Computed values

When the gas-phase dissociation InBr2I → InBr2 + I is calculated with CCSD(T)//ωB97X-D3(BJ) (remark: not checked against measurements), the 0 K bond dissociation energy is 2.57 eV.
When the gas-phase dissociation ZrMe → Zr + CH3 is calculated with PBE0-D3(BJ)//ωB97X-D3(BJ) (remark: not checked against measurements; a ground state's spin is unsure; an atom's spin-orbit lowering may be too small), the 0 K bond dissociation energy is 2.74 eV.
We ran B2GP-PLYP-D3(BJ)//ωB97X-D3(BJ) on the gas-phase dissociation Sn(nBu)Cl2 → SnCl2 + nBu (remark: not checked against measurements) and found that its 0 K bond dissociation energy is 0.86 eV.
We ran ωB97M-V//ωB97X-D3(BJ) on the gas-phase dissociation SnCl4(NMe3) → SnCl3(NMe3) + Cl (remark: not checked against measurements) and found that its 0 K bond dissociation energy is 3.37 eV.
When gas-phase CCl₂Br fragmenting into CCl₂ and atomic bromine is calculated with ωB97M-V//ωB97X-D3(BJ) (remark: not checked against measurements), the 0 K bond dissociation energy is 2.11 eV.
When the gas-phase dissociation RuCpMe → RuCp + CH3 is calculated with B2GP-PLYP-D3(BJ)//ωB97X-D3(BJ) (remark: not checked against measurements), the 0 K bond dissociation energy is 2.97 eV.
We ran B2GP-PLYP-D3(BJ)//ωB97X-D3(BJ) on the gas-phase dissociation InCpCl2 → InCl2 + Cp (remark: not checked against measurements) and found that its 0 K bond dissociation energy is 2.31 eV.
We ran PBE0-D3(BJ)//ωB97X-D3(BJ) on the gas-phase dissociation GaEt2 → GaEt + C2H5 (remark: not checked against measurements) and found that its 0 K bond dissociation energy is 1.27 eV.
When the dissociation of gaseous RhF(CO)₂ into RhF(CO) and CO is calculated with CCSD(T)//ωB97X-D3(BJ) (remark: not checked against measurements; a ground state's spin is unsure), the 0 K bond dissociation energy is 1.93 eV.
We ran CCSD(T)//ωB97X-D3(BJ) on Ni–O₂CH bond cleavage in gas-phase Ni(O₂CH) (remark: not checked against measurements) and found that its 0 K bond dissociation energy is 4.41 eV.
We ran CCSD(T)//ωB97X-D3(BJ) on the gas-phase dissociation Ga(NEt2) → Ga + NEt2 (remark: not checked against measurements) and found that its 0 K bond dissociation energy is 3.17 eV.
We ran ωB97M-V//ωB97X-D3(BJ) on gas-phase ClCO fragmenting into CO and atomic chlorine (remark: not checked against measurements) and found that its 0 K bond dissociation energy is 0.29 eV.
We ran B2GP-PLYP-D3(BJ)//ωB97X-D3(BJ) on gas-phase TaH₂Cl₂ fragmenting into TaH₂Cl and atomic chlorine (remark: not checked against measurements) and found that its 0 K bond dissociation energy is 5.08 eV.
We ran CCSD(T)//ωB97X-D3(BJ) on gas-phase SiH₂(CF₃) fragmenting into SiH(CF₃) and atomic hydrogen (remark: not checked against measurements) and found that its 0 K bond dissociation energy is 2.81 eV.
When the gas-phase dissociation c-C5F8 → C5F7 (SMILES F[C]1C(F)=C(F)C(F)(F)C1(F)F) + F (parent molecule: octafluorocyclopentene) is calculated with B2GP-PLYP-D3(BJ)//ωB97X-D3(BJ) (remark: not checked against measurements), the 0 K bond dissociation energy is 4.48 eV.
We ran PBE0-D3(BJ)//ωB97X-D3(BJ) on the gas-phase dissociation Mo(NtBu)Cl → MoCl + NtBu (remark: not checked against measurements) and found that its 0 K bond dissociation energy is 4.49 eV.